{"formula": "magnesium hexafluorotitanate", "sg": "R3̄", "xc": "HSE06", "remark": "without LO-TO splitting", "top zone-centre optical mode [cm⁻¹]": 683}
{"formula": "Hf2MoNi", "sg": "P4/mmm", "case": "on the lattice of Hf2MoPd", "xc": "r2SCAN", "remark": "doubtful: differences from other cells or methods may come from unequal k-meshes, smearings or other settings; without LO-TO splitting", "top zone-centre optical mode [cm⁻¹]": 189}
{"formula": "CdLiSeI", "sg": "R3m", "case": "on the lattice of LiHgSeI", "xc": "HSE06", "calculated VBM–CBM gap [eV]": 2.28}
{"formula": "AlYMgGe₂", "sg": "P3m1", "xc": "HSE03", "volume [Å³/atom]": 21.8}